At the r2SCAN+rVV10 level, the removal of one surface atom as Ti(g) on restructured C54 TiSi2(001) with 0.6 S nm⁻² adsorbed on the initially bare surface (1.57 nm² surface cell) (remark: not checked against measurements; a rebuilt layer, which a real surface needn't reach; an upper bound) shows an E_rem, lowest value among the sites found, any ligands sourced from the surface of 7.61 eV. According to RPBE//r2SCAN+rVV10, the removal of one surface atom as NO(g) on cubic TaN(100) from a bare start, with 5.2 N per nm² substituted, each by 2 O (0.77 nm² surface cell) (remark: not checked against measurements; a rebuilt layer, which a real surface needn't reach; an upper bound; r2SCAN+rVV10's magnetism here may be an artefact; the slab may be too thin; the starting surface has a lower form) has an E_rem, lowest value among the sites found, any ligands sourced from the surface of 7.21 eV.